Computed values

SrYLuF8 (space group No. 5)
functional: PET-MAD-S 1.6 (machine-learned potential)
transverse speed of sound in a polycrystal: 2.399 km/s
elastic Debye temperature: 341.6 K

BaAl2Te4 (space group No. 125), (100) surface plane, 12.7 Å film
functional: BLYP+D3
remark: doubtful: it includes the strain energy of another functional's geometry
surface energy: 0.37 J/m²

Sn6Ge2Te3Se5 (space group I4/mmm)
functional: r2SCAN
theoretical band gap: 0.00 eV

SrPd2InSi (space group No. 129), (100) surface plane, 6.5 Å film
functional: optB88-vdW
surface energy: 0.95 J/m²

Sc4ZnC2Bi (space group P-6m2), Hf substituting for Sc (site 2 of 2), 1 in 16
functional: r2SCAN
substitution energy: -0.28 eV

Sc2PtSn (space group P21/m)
functional: MGGAC
density of states within about 0.2 eV of the Fermi level: 0.197 states/eV per atom

KScO2 (space group No. 194), (11-20) surface plane, 8.0 Å film
functional: r2SCAN
ionization potential: 3.52 eV

α-Sr2VO4
functional: PBEsol+DMFT
largest lasting moment of a d shell in the paramagnet: 0.698 μB
largest instantaneous moment of a d shell: 1.576 μB

V5Al3 (space group No. 119), (100) surface plane, 3.7 Å film
functional: PBEsol
density of states within about 0.2 eV of the Fermi level: 1.106 states/eV per atom

CaBiS2Br (space group No. 12)
functional: HSE06
volume: 27.8 Å³ per atom

FeCo2Ga (space group No. 225), Nb_{Fe} defect, 1 in 8
functional: PBEsol
remark: doubtful: the average over energy may be far from the value at the Fermi level itself, and can even change the other way
density of states within about 0.4 eV of the Fermi level: 0.520 states/eV per atom
spin polarisation near the Fermi level: -12.14 %

MgMnPd14 (space group P4/mmm), neutral Pd vacancy (site 4 of 5), 32-atom cell
functional: r2SCAN+rVV10
density of states within about 0.4 eV of the Fermi level: 1.073 states/eV per atom
spin polarisation near the Fermi level: -7.91 %
largest spin moment on one atom: 4.277 μB

PdCuTe4 (space group No. 10), P_{Te} defect (next to 1 Cu and 2 Pd), 1 in 32
functional: r2SCAN
lattice constant a: 5.253 Å
lattice constant b: 3.995 Å
lattice constant c: 7.160 Å
mean distance from the doped site to its 3 nearest neighbours: 2.490 Å
change in volume per atom: -0.461 %

Ni6Zn2N (space group No. 225)
functional: PBEsol
theoretical band gap: 0.00 eV

InS (indium monosulfide) (space group No. 166), isolated sheet, 2 layers
functional: LDA
mean electron mass: 0.20 electron masses

Sc3MgO (space group No. 221)
functional: SevenNet-l3i5 (machine-learned potential)
longitudinal speed of sound in a polycrystal: 6.836 km/s
transverse speed of sound in a polycrystal: 3.400 km/s
elastic Debye temperature: 433.1 K

Nb5Cr4Fe (space group No. 123), (110) surface plane, 8.6 Å film
functional: r2SCAN+rVV10
net moment: 0.65 μB per atom

LaZrAs (space group No. 129), (100) surface plane, 10.4 Å film
functional: PBEsol
surface energy: 1.38 J/m²

ordered Ga0.5Al0.5As (space group No. 156), Cd_{Ga} defect (site 1 of 3), 1 in 12
functional: r2SCAN
lattice constant a: 4.005 Å
lattice constant c: 19.88 Å
mean distance from the doped site to its 4 nearest neighbours: 2.586 Å
change in volume per atom: 0.816 %

ordered Zr0.8Ti0.2C (space group No. 139), (001) surface plane, 11.5 Å film
functional: PBEsol
surface energy: 1.80 J/m²

GdScO3 (space group Pnma), Er substituting for Gd, 12.5% Er
functional: PBEsol
net spin moment of the cell: 52 μB
largest spin moment on one atom: 6.774 μB

CaCu2Si (space group P63/mmc), (10-10) surface, 10.5 Å film
functional: LDA
work function: 3.75 eV

La3PdAl3Si2 (space group No. 157), Si_{Al}× defect, 27-atom cell
functional: r2SCAN
mean outward shift of the defect site's first shell of neighbours: 0.213 Å
largest shift of a host atom: 0.357 Å

HgGeTe (space group No. 156), Ga_{Hg} defect, 11.1% Ga
functional: LDA
density of states within about 0.4 eV of the Fermi level: 0.296 states/eV per atom

Sc4Pd2AgIn (space group No. 166), (10-10) surface plane, 6.8 Å film
functional: r2SCAN
density of states within about 0.2 eV of the Fermi level: 0.672 states/eV per atom

Mn2Rh6B (space group No. 225), (111) surface plane, 4.5 Å film
functional: r2SCAN
mean distance to the nearest neighbour: 2.176 Å
distance between the film's outermost nuclei: 2.245 Å
shortest distance between two atoms: 2.025 Å

DyCd2 (space group No. 191)
functional: PBEsol
volume: 23.6 Å³ per atom

Ca3HfZr2N6 (space group No. 12), (100) surface plane, 14.1 Å film
functional: r2SCAN+rVV10
surface energy: 1.27 J/m²

Fe6GaSi (space group No. 123), Os_{Fe} defect (site 2 of 3), 4.17% Os
functional: PBEsol
density of states within about 0.4 eV of the Fermi level: 1.010 states/eV per atom
spin polarisation near the Fermi level: 5.23 %
net spin moment of the cell: 40.24 μB
largest spin moment on one atom: 2.563 μB

V6WSi (space group No. 200), Hf_{V} defect, 1 in 24
functional: HSE12
remark: doubtful: the cell isn't fully relaxed
density of states within about 0.4 eV of the Fermi level: 0.505 states/eV per atom

ferberite (FeWO4) (space group P2/c), (001) surface, 9.8 Å film
functional: r2SCAN
mean distance to the nearest neighbour: 1.842 Å
distance between the film's outermost nuclei: 10.05 Å
shortest distance between two atoms: 1.714 Å

LaPdAg2In4 (space group No. 166), (10-10) surface plane, 4.0 Å film
functional: AM05
remark: doubtful: it includes the strain energy of another functional's geometry
surface energy: 1.04 J/m²